Simulation summary

PBEsol+D3(BJ) run on InAlS2 (Ima2) (remark: doubtful: it includes the strain energy of another functional's geometry) finished: formation energy = -0.83 eV per atom
PET-MAD-S 1.6 (machine-learned potential) run on In3NPSb (P3m1) finished: formation energy = 0.02 eV per atom
PET-OMat-S (machine-learned potential) run on HfMoTi2Si4 (Pm) finished: formation energy = -0.64 eV per atom
r²SCAN run on BeZn3Te4 (I-42m) finished: formation energy = -0.53 eV per atom
HSE06 run on Na2SrPbI6 (R3) (remark: doubtful: it includes the strain energy of another functional's geometry) finished: formation energy = -1.41 eV per atom
PET-OMAD-S+D3(BJ) (machine-learned potential) run on Ag2HgSnS4 (I-42m) finished: formation energy = -0.28 eV per atom
r²SCAN run on La2LuScO6 (P-6m2) finished: formation energy = -3.46 eV per atom
r²SCAN run on ordered CuGaSe1.5S0.5 (C2) finished: formation energy = -0.61 eV per atom
LAK run on ZnNbPt2 (P4/mmm) finished: formation energy = -0.69 eV per atom
r²SCAN run on InBAl3N5 (R3m) finished: formation energy = -0.93 eV per atom
r²SCAN run on K2PtAs2 (Cmcm) finished: formation energy = -0.62 eV per atom
MACE-MPA-0 (machine-learned potential) run on GeSi10C (P3m1) finished: formation energy = 0.16 eV per atom
LDA run on WMoIrPt (Pmmm) finished: formation energy = -0.31 eV per atom
AM05 run on ordered Sr0.5Ca0.5YAu2Zn2 (C2/m) (remark: doubtful: it includes the strain energy of another functional's geometry) finished: formation energy = -0.59 eV per atom
PBEsol run on Mg3Y6Al2In (Immm) finished: formation energy = -0.34 eV per atom
r²SCAN+D4 run on As2SSe2 (R-3m) finished: formation energy = -0.12 eV per atom
PBEsol run on MgScHf2N (P4/mmm) finished: formation energy = -0.77 eV per atom
HSE06 run on La2InSn (P4/mmm) finished: formation energy = -0.71 eV per atom
BLYP run on SrAlSiN3 (P21) (remark: doubtful: it includes the strain energy of another functional's geometry) finished: formation energy = -1.26 eV per atom
r²SCAN run on ordered Sr0.5Ca0.5B2C2 (I422) finished: formation energy = -0.44 eV per atom
r²SCAN run on InB3AsPSb2 (P1) finished: formation energy = 0.21 eV per atom
r²SCAN run on Sc2TiO5 (Cmc21) finished: formation energy = -3.56 eV per atom
PBEsol run on ordered Hg0.75Zn0.25S0.5Te0.5 (Amm2) finished: formation energy = -0.23 eV per atom
rVV10 run on Zr2SSeTe2 (Pm) finished: formation energy = -1.17 eV per atom
r²SCAN+SOC run on NbCu (P63/mmc) finished: formation energy = 0.56 eV per atom
SCAN+rVV10 run on TaTiC (Pmmn) (remark: doubtful: it includes the strain energy of another functional's geometry) finished: formation energy = -0.64 eV per atom
PBEsol run on Ge4MgSSe4 (R3m) finished: formation energy = -0.45 eV per atom
PBEsol+D3(BJ) run on ordered Mg0.5Cd0.25Zn0.25Se (R3m) finished: formation energy = -0.84 eV per atom
SevenNet-0 (machine-learned potential) run on KHBr2 (I4/mcm) finished: formation energy = -1.11 eV per atom
MS2 run on LaScCu2O2Te2 (P4mm) (remark: doubtful: it includes the strain energy of another functional's geometry) finished: formation energy = -1.84 eV per atom
SevenNet-l3i5 (machine-learned potential) run on BaCoNiP2 (I-4m2) finished: formation energy = -0.82 eV per atom
PBEsol run on IrRhZn4Si2 (P-6m2) finished: formation energy = -0.42 eV per atom